Simulation summary

Ca3NF3 (Pm-3m, no. 221) | r²SCAN+rVV10 | crystallographic density D_x 2.94 g/cm³ | decomposition energy (negative if stable) 43 meV per atom | cohesion energy 5.13 eV per atom